compound; space group; functional; remark; result
Sb2OTe2; C2/m; r2SCAN+SOC; The undoped crystal's own electrons and holes change the coefficient by 10 μV/K or more up to 10¹⁹ per cm³ at 300 K, up to 10²⁰ at 600 K and up to 10²⁰ at 900 K, and the second set's often at heavier doping and lower temperature too. Those values, of which some even have their sign reversed, hang on the gap, and on giving electrons and holes the same relaxation time. r2SCAN usually makes a gap too narrow. HSE06 gives these bands a gap of 0.35 eV; "undoped carriers of each sign (300 K) 1.4e+18 per cm³; undoped carriers of each sign (600 K) 2.3e+19 per cm³; undoped carriers of each sign (900 K) 7.1e+19 per cm³"
α-Zr₂N₂S; -; HSE06+SOC; -; undoped carriers of each sign (900 K) 6.5e+15 per cm³